Compound  Space group  Case  Theory  Remark  Result
CsOsF6 (cesium hexafluoroosmate(V))  R-3  uniaxially strained by +1.5% along [1-100]  GAM  -  maximum atom-resolved spin moment 2.206 μ_B; E(ε) − E(0) 0.388 meV atom⁻¹; axial stress under uniaxial loading (tensile positive) 0.452 GPa
LaCuSi2  R-3m  -  r²SCAN  -  average DOS within approximately ±0.2 eV of the Fermi level 0.284 states/eV per atom; average electron speed at the Fermi level 5.275 10⁵ m/s; direction-averaged Drude plasma frequency 3.814 eV; in-plane Drude plasma frequency 4.194 eV; free-carrier plasma energy in the c direction 2.909 eV; ρ_0λ averaged over transport directions 22.27 10⁻¹⁶ Ω m²
Fe3CoMn2  P4/mmm  -  GGA-PBEsol  doubtful  crystallographic density D_x 9.001 g/cm^3; mean nearest-neighbour distance 2.437 Å; lattice parameter along the a axis 2.438 Å; c-axis length 10.44 Å; mean bond length between the Mn site and its 12 nearest neighbours 2.445 Å
SrCa3Rh  Pm-3m  -  BEEF-vdW  without LO-TO splitting  highest phonon wavenumber at q = 0 (without LO–TO splitting) 182 cm^-1
GaAlNAs  Cc  constrained to the GaAlNP lattice  GW (G₀W₀@HSE06)  -  calculated bandgap energy 2.28 eV
stannite-type Cu2ZnSiTe4  -  -  r²SCAN  without LO-TO splitting  highest phonon wavenumber at q = 0 (without LO–TO splitting) 347 cm^-1
RbSbTe2  R3m  -  GGA-PBEsol  -  E_form -0.50 eV atom⁻¹
Zr2CrPt  Cmmm  -  BLYP  -  total magnetic moment per atom 0.11 μ_B/atom